[HSE06 ΔSCF on r2SCAN geometries] a-Ga-Zn-O (cation ratio Ga:Zn = 2:1), O atom (of a hydroxyl; neighbours Ga at 1.94 Å (which has 4 O), Zn at 2.11 Å (4 O), Zn at 2.14 Å (4 O); H at 0.974 Å; 0.97 Å from the defect) at interstitial H (charge +1; as a hydroxyl; nearest metals Ga at 2.4 Å, Zn at 2.5 Å, Zn at 2.6 Å, Ga at 2.8 Å and Ga at 3.1 Å) (remark: a learned potential made the glass; without the cell's charged background, about 0.2 eV higher per unit of positive charge): XPS chemical shift ΔEb of the O 1s level relative to its mean in the defect-free film = 2.45 eV
[r2SCAN ΔSCF on r2SCAN+rVV10 geometries] Cl/Si0.5Ge0.5(100)-(2×1) with two Cl per dimer, one on each atom, O atom (bonded to 2 Si of the surface) of adsorbed atomic O, at a coverage of 0.82/nm² (remark: not checked against measurements; one random arrangement of the alloy; a bond of the surface opens): O 1s chemical shift referenced to the oxygen atom bonded to 2 H in the free H2O molecule = -2.73 eV, O 1s XPS shift due to initial-state effects, relative to O with 2 bonded H neighbors in H2O vapor = 1.59 eV, screening contribution to the O 1s binding energy shift with respect to O bound to 2 H atoms in gaseous H2O = -4.32 eV
[r2SCAN ΔSCF on r2SCAN+rVV10 geometries] clean (100) facet of the cubic polymorph of TaN (distorted structure), O atom (bonded to N, and to Ta of the surface) of intact adsorbed NO, at a coverage of 0.65/nm² (remark: not checked against measurements; the thin slab distorts; the surface is metastable, as it has a lower form; the slab is probably too thin, so it may be 0.4 eV off; a bond of the surface opens): O 1s BE shift from O with 2 bonded H neighbors in H2O vapor (WF of the adsorbate-free surface added) = -4.71 eV, initial-state O 1s binding energy shift (vs. O bound to 2 H in gaseous H2O, work function of the adsorbate-free surface added) = 0.60 eV, final-state (FS) term of the O 1s CLS (ref. O bound to 2 H in H2O gas, adsorbate-free surface WF added) = -5.31 eV
[LAK ΔSCF on r2SCAN geometries] a-InGaZnO (In:Ga:Zn = 2:1:2), O atom (neighbours Ga at 1.92 Å (which has 5 O), Zn at 2.03 Å (4 O), In at 2.19 Å (4 O), In at 2.27 Å (6 O); 2.66 Å from the defect) at an O vacancy holding two H (charge 0; as two H on metals; the missing O was bonded to 1 In, 1 Ga and 1 Zn; nearest metals Ga at 1.7 Å, Zn at 2.1 Å, In at 2.2 Å, Zn at 3.4 Å and Ga at 3.5 Å) (remark: not checked against measurements; a learned potential made the glass): XPS chemical shift ΔEb of the O 1s level relative to its mean in the defect-free film = 0.31 eV